DFT results

According to DFT-PBEsol, a (001)-oriented Mg$_2$PdSn$_2$ surface (I4$_1$/amd) (film 9.8 angstroms in thickness) has a work function φ of 3.96 eV.
According to HISS+SOC, a (110)-oriented Nb$_3$Rh surface (Fm-3m) (film 9.0 angstroms in thickness) has a work function φ of 4.57 eV.
According to DFT (LDA), a (111)-oriented RuIr$_3$ surface (Pm-3m) (film 11.0 angstroms in thickness) has a work function φ of 5.72 eV.
According to r²SCAN+SOC, a (100)-oriented Cu$_5$In surface (Cmmm) (film 5.7 angstroms in thickness) has a work function φ of 4.40 eV.
According to r²SCAN+SOC, a (110)-oriented ZrAg$_2$In surface (Fm-3m) (film 7.1 angstroms in thickness) has a work function φ of 4.41 eV.
At the DFT-PBEsol level, a (010)-oriented Y$_4$ZnGa$_3$ surface (Imm2) (film 10.7 angstroms in thickness) shows a work function φ of 3.44 eV.
At the vdW-DF3-opt2 level, a (10-10)-oriented Sr$_2$NiCu surface (P6$_3$/mmc) (film 10.8 angstroms in thickness) shows a work function φ of 3.17 eV.
At the DFT (LDA) level, a (0001) film of InSn3 (about 11 Å thick, with Pb for the outermost In) shows a work function φ of 4.10 eV.